| crystal | system | method | B–N distance to the leaving group [Å] | new B–F bond length [Å] | entering group–reaction centre–leaving group bond angle [deg] |
|---|---|---|---|---|---|
| first intermediate in the aqueous cleavage of the B-N bond of B(NH2)2-NHB(NH2)2 (a cluster model of boron nitride) by HF | 3 further explicit waters, etchant at 1 mol/L, associative path; at this point: adduct | B3LYP-D4/C-PCM | 1.497 | 1.464 | 111 |